At the PET-OMat-S (machine-learned potential) level, a sheet of AlGaSeS (remark: doubtful: the cell and its end members may not have kept one structure) shows an alloy formation energy referenced to the corresponding Al₂SeS and Ga₂SeS sheets of -27.32 meV per atom.